Computed values

A B atom (bonded to 3 F, and to O of the surface) of intact adsorbed BF3 on F/a-HfO2 at 6.7 F atoms nm⁻² (adsorbate coverage of 0.84 per nm²) was studied in r2SCAN+rVV10 (remark: one small patch, and a learned potential made the glass; the surface is metastable, as it has a lower form), where its shortest B–F bond equals 1.33 Å, its longest B–F bond length equals 1.48 Å, its d(B–O_surf) equals 1.46 Å and its height h above the top non-H atom of the adsorbate-free slab equals -1.3 Å.